Computed values

| formula | case | functional | remark | result |
|---|---|---|---|---|
| non-crystalline InGaZnO4 | H atom (neighbours Zn at 1.72 Å (which has 3 O), Zn at 1.72 Å (4 O); nearest O at 2.55 and 2.61 Å) at an O vacancy holding two H (charge 0; as two H on metals; the missing O was bonded to 1 Ga and 3 Zn; nearest metals Zn at 1.7 Å, Zn at 1.9 Å, Zn at 2.5 Å, Ga at 3.1 Å and In at 3.4 Å) | LAK on r2SCAN geometries | such values missed their lab check, which had only other elements; a learned potential made the glass; the sign means little, as η is near 1 | nuclear quadrupole coupling constant C_Q of ²H -0.033 MHz; EFG asymmetry parameter η 0.99 |
| α-N4Si3 | C interstitial (C_i) | r2SCAN with HSE06 band edges | a lower state may be missing; a further charge may be stable | lower end of the stable charge-state range -2 e |